DFT results

Calculations on IrRhCo2 (R-3m) with DFT-PBEsol yield an E_f of 0.07 eV atom⁻¹.
With vdW-DF2, we obtain for ReMoS2Te2 (P3m1) (uniaxial strain ∥ [0001]: +0.8%) an electronic density of states near the Fermi level (within about 0.2 eV) of 0.450 states/eV per atom.
With DFT-PBE, we obtain for SnGeSi10 (Cm) ((010)-plane biaxial strain: -3.6%) a calculated E_g of 0.00 eV.
With DFT (r2SCAN), we obtain for FeCuCaF7 (C2/c) a largest local spin magnetic moment μ_spin of 4.260 Bohr magnetons.
With AM05, we obtain for Zn4MgS4Se (R3m) (remark: doubtful: it includes the strain energy of another functional's geometry) an E_f of -0.83 eV atom⁻¹.
Calculations on Nb2LiNaO6 (R3) (+2.25% [0001]/[11-20] shear strain) with DFT-PBEsol yield an effective mass of electrons of 1.06 mₑ.
Calculations on W2Si3C5 (I-4m2) ((001)-plane biaxial strain: -1%) with DFT (r2SCAN) yield a strain perpendicular to the (001) plane of 0.891 %.
With DFT (LDA), we obtain for Mg4SSeTe2 (P-42m) (+0.5% biaxial strain in the (001) plane) an atomic volume of 27.6 A^3/atom.
With optB88-vdW, we obtain for RuWC (R3m) an electronic density of states near the Fermi level (within about 0.2 eV) of 0.656 states/eV per atom and a Fermi-surface average of v_F of 3.307 10⁵ m/s.
Calculations on Mo2WReO12 (Imm2) with DFT-PBEsol yield an E_f of -1.97 eV atom⁻¹.
With PET-OMat-S (machine-learned potential), we obtain for Ge3Sn3N8 (R3) an elastic stiffness coefficient c44 of 51.53 GPa, a ν_H of 0.302, a Vickers hardness (empirical model) of 8.454 GPa, a longitudinal acoustic velocity (polycrystalline average) of 5.745 km/s, a shear sound speed (polycrystalline) of 3.057 km/s and a Θ_D (elastic) of 426.2 K.
Calculations on Ga2ScLaO6 (P4/mmm) with SevenNet-0 (machine-learned potential) yield an E_f of -2.35 eV atom⁻¹.